DFT results

| crystal | system | method | average length of the bonds undergoing the stretching vibration [Å] |
|---|---|---|---|
| α-cristobalite SiO2(101) surface with 4.9 single silanol groups per nm² | band of the O-H stretch of hydrogen-bonded OH bonded to Si (one mode per cell) at the reacting site before the step O-HfCl3* + H2S → O-HfCl2(SH)* + HCl (earlier: HfCl4 binds at O-H and loses Cl as HCl), supercell cross-section 1.6 nm² | rev-vdW-DF2 | 0.981 |